DFT results

Ce$_3$Pt$_2$Sn$_3$ (No. 63) by DFT (PBEsol) → energy to lift an f electron into the empty bands, in the Hubbard-I limit 1.8 eV
EuBeSbO$_5$ (No. 15) by DFT (PBEsol) → energy to lift an f electron into the empty bands, in the Hubbard-I limit 8.7 eV